Calculated properties

fcc Co, (001) surface, thickness t = 13.9 Å / DFT-PBEsol / net spin moment 1.6 μ_B/atom
Al2C2MnSc5 in No. 139 / DFT-PBEsol / net spin moment 0.3 μ_B/atom